In experiments on Cu2ZnSnS4 (I-42m), a = 5.427, c = 10.848 Å (kesterite, powder, X-ray diffraction). When Cu₂ZnSnS₄ (copper zinc tin sulfide) in No. 121 is calculated with r2SCAN, the unit-cell parameter a is 5.405 Å and the lattice parameter c is 10.84 Å.
We ran HSE06 on the (100) surface plane of SrScP in No. 129 (16.6 Å film) and found that its workfunction is 3.12 eV.